{"compound": "WBr2F3···HF precursor complex on the gas-phase protolysis pathway to WBrF4 + HBr", "system": "S = 1/2", "method": "ωB97X-D3(BJ)", "interatomic distance R(W-Br) for the bond cleaved during the reaction [angstrom]": 2.49, "tungsten-bromine bond order from Mayer analysis for the bond that the reaction breaks": 0.95, "interatomic distance R(H-F) for the bond cleaved during the reaction [angstrom]": 0.95, "hydrogen-fluorine bond order from Mayer analysis for the bond that the reaction breaks": 0.88, "W–F distance (bond formed in the reaction) [angstrom]": 2.35, "W-F Mayer bond order (bond formed by the reaction)": 0.23}
{"compound": "the transition state of the gas-phase protolysis W(OH)Br4 + H2O → W(OH)2Br3 + HBr", "system": "doublet path", "method": "ωB97X-D3(BJ)", "d(W–Br) of the breaking bond [angstrom]": 2.84, "Mayer bond index of the breaking W···Br bond": 0.44, "d(H–O) of the breaking bond [angstrom]": 1.46, "Mayer bond index of the breaking H···O bond": 0.21, "interatomic distance R(W-O) of the incipient bond [angstrom]": 1.98, "MBO(W···O) for the bond being formed": 0.90}
{"compound": "exchange reaction WHBr4(g) + BH3(g) → WH2Br3(g) + BH2Br(g)", "method": "ωB97X-D3(BJ)", "r(W–Br) of the reacting bond in the first reactant [angstrom]": 2.42, "Mayer's bond order for the reacting tungsten-bromine bond in the first-listed reactant": 1.16, "Hirshfeld charge q_W in reactant 1 [e]": 0.38, "d(B–H) of the reacting bond in the second reactant [angstrom]": 1.20, "Mayer bond index for the B-H bond that reacts in the second reactant": 0.98, "Hirshfeld (stockholder) charge of boron in the second reactant [e]": 0.18}
{"compound": "protonolysis reaction WBr5 + (CH3)3CNH2 → W((CH3)3CNH)Br4 + HBr in the gas phase", "method": "ωB97X-D3(BJ)", "r(W–Br) of the reacting bond in the first reactant [angstrom]": 2.39, "Mayer's bond order for the reacting tungsten-bromine bond in the first-listed reactant": 1.20, "Hirshfeld charge q_W in reactant 1 [e]": 0.39, "d(H–N) of the reacting bond in the second reactant [angstrom]": 1.02, "Mayer bond index for the H-N bond that reacts in the second reactant": 0.99}